According to DFT (r2SCAN), AgCdAlTe3 (space group Cm) (+1.6% (001) biaxial strain) has a CBM effective mass of 0.12 m_0.